1. Sn<sub>2</sub>Al [#139], uniaxial strain ∥ [110]: -3%: PBE strain averaged over the two transverse directions 1.814 %